{"formula": "(CH3)3CN adlayer on the Mo(321) surface", "case": "periodic surface cell of 1.67 square nanometres", "xc": "RPBE//rev-vdW-DF2", "remark": "not checked against measurements", "E_f/adsorbate (mean) at 4.2 per nm², gas references CH4, NH3 and H2 [eV]": 3.49}
{"formula": "Cl overlayer of adatoms on Si-terminated TaSi2(10-12)", "case": "periodic surface cell of 1.53 square nanometres", "xc": "r²SCAN+rVV10//rev-vdW-DF2", "remark": "not checked against measurements; the surface itself rearranges; at best metastable in rev-vdW-DF2; may be far too high, as forms that rebuild the surface were set aside", "adlayer formation energy per adsorbate at 12.4/nm², with gas-phase Cl2 as the reference state [eV]": -1.72}
{"formula": "an adlayer of Cp on Al/Ir-terminated IrAl(110)", "case": "1.79 nm² cell", "xc": "optB88-vdW//rev-vdW-DF2", "remark": "not checked against measurements", "average formation energy per adsorbate at a coverage of 0.6 nm⁻², relative to gas-phase CH4 and H2 [eV]": 4.82, "average formation energy per adsorbate at a coverage of 1.1 nm⁻², relative to gas-phase CH4 and H2 [eV]": 4.85, "average formation energy per adsorbate at a coverage of 1.7 nm⁻², relative to gas-phase CH4 and H2 [eV]": 4.85, "average formation energy per adsorbate at a coverage of 2.2 nm⁻², relative to gas-phase CH4 and H2 [eV]": 4.86, "average formation energy per adsorbate at a coverage of 2.8 nm⁻², relative to gas-phase CH4 and H2 [eV]": 5.00, "average formation energy per adsorbate at a coverage of 3.9 nm⁻², relative to gas-phase CH4 and H2 [eV]": 5.17}
{"formula": "N adatom layer on the (111) face of nickel", "case": "periodic surface cell of 0.85 square nanometres", "xc": "rev-vdW-DF2", "remark": "not checked against measurements; the surface itself rearranges; at best metastable in rev-vdW-DF2", "adlayer formation energy per adsorbate at 14.2/nm², with gas-phase N2 as the reference state [eV]": 0.36}
{"formula": "H adatom layer on the (111) face of iridium", "case": "periodic surface cell of 1.03 square nanometres", "xc": "rev-vdW-DF2", "adlayer formation energy per adsorbate at 1.0/nm², with gas-phase H2 as the reference state [eV]": -0.50, "adlayer formation energy per adsorbate at 3.9/nm², with gas-phase H2 as the reference state [eV]": -0.49, "adlayer formation energy per adsorbate at 5.8/nm², with gas-phase H2 as the reference state [eV]": -0.48, "adlayer formation energy per adsorbate at 7.8/nm², with gas-phase H2 as the reference state [eV]": -0.47, "adlayer formation energy per adsorbate at 9.7/nm², with gas-phase H2 as the reference state [eV]": -0.46, "adlayer formation energy per adsorbate at 11.6/nm², with gas-phase H2 as the reference state [eV]": -0.45}
{"formula": "an adlayer of Cp on Al/Co-terminated CoAl(110)", "case": "1.6 nm² cell", "xc": "r²SCAN+rVV10//rev-vdW-DF2", "remark": "not checked against measurements; the slab's lower magnetic state isn't used", "average formation energy per adsorbate at a coverage of 0.6 nm⁻², relative to gas-phase CH4 and H2 [eV]": 5.09, "average formation energy per adsorbate at a coverage of 1.3 nm⁻², relative to gas-phase CH4 and H2 [eV]": 5.10, "average formation energy per adsorbate at a coverage of 1.9 nm⁻², relative to gas-phase CH4 and H2 [eV]": 5.16, "average formation energy per adsorbate at a coverage of 2.5 nm⁻², relative to gas-phase CH4 and H2 [eV]": 5.19, "average formation energy per adsorbate at a coverage of 3.1 nm⁻², relative to gas-phase CH4 and H2 [eV]": 5.37, "average formation energy per adsorbate at a coverage of 4.4 nm⁻², relative to gas-phase CH4 and H2 [eV]": 5.61}
{"formula": "layer of adsorbed CH3C on silicon-terminated NiSi2 (111)", "case": "periodic surface cell of 1.15 square nanometres", "xc": "r²SCAN+rVV10//rev-vdW-DF2", "remark": "not checked against measurements; the surface itself rearranges", "average formation energy per adsorbate at a coverage of 4.3 nm⁻², relative to gas-phase CH4 and H2 [eV]": 2.56, "average formation energy per adsorbate at a coverage of 5.2 nm⁻², relative to gas-phase CH4 and H2 [eV]": 2.54, "average formation energy per adsorbate at a coverage of 6.1 nm⁻², relative to gas-phase CH4 and H2 [eV]": 2.56, "average formation energy per adsorbate at a coverage of 6.9 nm⁻², relative to gas-phase CH4 and H2 [eV]": 2.62, "average formation energy per adsorbate at a coverage of 7.8 nm⁻², relative to gas-phase CH4 and H2 [eV]": 2.66, "average formation energy per adsorbate at a coverage of 8.7 nm⁻², relative to gas-phase CH4 and H2 [eV]": 2.77}
{"formula": "SiF adsorbed on Si-terminated tetragonal WSi2(112)", "case": "periodic surface cell of 1.24 square nanometres", "xc": "rev-vdW-DF2", "remark": "not checked against measurements; the surface itself rearranges; lies above a mixture of thinner and denser layers in rev-vdW-DF2", "E_f/adsorbate (mean) at 3.2 per nm², gas references HF, SiH4 and H2 [eV]": -1.36}
{"formula": "Al(CH3) adlayer on the Al/Rh-terminated RhAl(110) surface", "case": "periodic surface cell of 1.01 square nanometres", "xc": "RPBE//rev-vdW-DF2", "remark": "not checked against measurements; at best metastable in rev-vdW-DF2; a forced packing, past saturation", "E_form per adsorbate (mean, 10.9 nm⁻², reference states Al(s), CH4(g), H2(g)) [eV]": 0.71, "E_form per adsorbate (mean, 11.9 nm⁻², reference states Al(s), CH4(g), H2(g)) [eV]": 1.06}
{"formula": "OH adlayer on the Co/Si-terminated CoSi2(110) surface", "case": "periodic surface cell of 1.21 square nanometres", "xc": "r²SCAN+rVV10//rev-vdW-DF2", "remark": "not checked against measurements; the surface itself rearranges; at best metastable in rev-vdW-DF2; may be far too high, as forms that rebuild the surface were set aside", "average formation energy per adsorbate at a coverage of 14.8 nm⁻², relative to gas-phase H2O and H2 [eV]": -0.85}
{"formula": "NH2 adlayer on the Ni/Si-terminated NiSi(111) surface", "case": "periodic surface cell of 1.16 square nanometres", "xc": "optB88-vdW//rev-vdW-DF2", "remark": "not checked against measurements; the surface itself rearranges; at best metastable in rev-vdW-DF2", "average formation energy per adsorbate at a coverage of 13.8 nm⁻², relative to gas-phase NH3 and H2 [eV]": -0.34}
{"formula": "C adatom layer on the Si-terminated (111) face of C54-type TiSi2", "case": "periodic surface cell of 1.36 square nanometres", "xc": "optB88-vdW//rev-vdW-DF2", "remark": "not checked against measurements", "average formation energy per adsorbate at a coverage of 0.7 nm⁻², relative to gas-phase CH4 and H2 [eV]": 1.60, "average formation energy per adsorbate at a coverage of 4.4 nm⁻², relative to gas-phase CH4 and H2 [eV]": 1.47}